Ti2Ag (I4/mmm), tungsten-for-silver substitution (WAg), 1 in 9 / OFR2 (remark: doubtful: it includes the strain energy of another functional's geometry) / energy of substitution: 0.8 eV
WAl5 (P6322), Ge substituting for Al (site 1 of 3), 1 in 40 / PET-OMat-S (machine-learned potential) / energy of substitution: 0.7 eV
Ca3PdGa3Ge2 (P31m), tin-for-germanium substitution (SnGe), 1 in 6 / r2SCAN / energy of substitution: 0.4 eV
tetragonal Pt3Al (P4/mbm), rhodium-for-platinum substitution (RhPt) (site 3 of 3), 1 in 24 / HSE06 / energy of substitution: 0.2 eV
La5Ru2 (P-1), Ir substituting for Ru, 1 in 8 / r2SCAN / energy of substitution: -1.1 eV
LiIrSn4 (Fmmm), copper-for-lithium substitution (CuLi), 1 in 4 / r2SCAN+SOC (remark: doubtful: it includes the strain energy of another functional's geometry) / energy of substitution: 1.3 eV
Cu4Ga3AlSe8 (P1), phosphorus-for-selenium substitution (PSe) (site 4 of 8), 1 in 16 / PBEsol / energy of substitution: 0.8 eV
Mg3TiNi4 (P4/mmm), iron-for-nickel substitution (FeNi) (9-fold site), 1 in 16 / r2SCAN (remark: doubtful) / energy of substitution: 0.8 eV
L12 FePd3, vanadium-for-iron substitution, 1 in 8 / r2SCAN+rVV10 (remark: doubtful: it includes the strain energy of another functional's geometry) / energy of substitution: -0.5 eV
α-PbO2-type SnO2 (Pbcn), Li substituting for Sn, 1 in 16 / HSE06 / energy of substitution: 6.8 eV
galena (lead(II) sulfide) (Fm-3m), gold-for-lead substitution (AuPb), 1 in 16 / r2SCAN (remark: doubtful: it includes the strain energy of another functional's geometry) / energy of substitution: 2.0 eV
cubic SrTiO3 (Pm-3m), Zn substituting for Ti, 1 in 8 / MS0 (remark: doubtful: it includes the strain energy of another functional's geometry) / energy of substitution: 9.3 eV